First-principles data

We ran r2SCAN on Zn on Al's site next to a vacancy of O in alpha-Al2O3 [R-3c] (in its lowest form at each charge) (remark: the supercell may bias an open shell's anisotropy; not checked against measurements) and found that its formation energy sensitivity to equibiaxial tensile strain in the (001) plane for the defect with charge 0, ∂E_form/∂ε is -84 meV/%, its rate of change of the formation energy with uniaxial-stress tensile strain along [100], q = 0, lowest value over orientations is -63 meV/% and its strain derivative of the defect formation energy for uniaxial stress along [100] (tensile strain positive), charge state 0, maximum over defect orientations is 10 meV/%.